Calculated properties

Q: What does DFT (PBEsol) give for a sheet of SnGeSb4Te8 (+1% biaxial strain in its plane)?
A: The mean nearest-neighbour distance is 2.986 Å, the thickness between the outermost atoms is 10.79 Å, the smallest first-neighbour distance of germanium is 2.987 Å and the longest Ge bond length in the first coordination shell is 2.993 Å.